Calculated properties

O4RuTa (Cmmm) by r²SCAN (remark: the magnetic order is undecided) => maximum magnetic moment on an individual atom 0.67 Bohr magnetons, saturation magnetisation μ_0M_s 0.18 T, magnitude of the spin polarization at the Fermi level 80 %, min(E_non-FM) − EFM 1 meV per magnetic atom
Sc2SeTe2 (Fddd) by r²SCAN => shear modulus of elasticity 28 GPa, Young's modulus 70 GPa
B2BeCSc2 (P-6m2) by r²SCAN => heat of formation -0.72 eV per atom
Au3Cs2Cu3S4 (P-1) by r2SCAN+rVV10 => heat of formation -0.56 eV per atom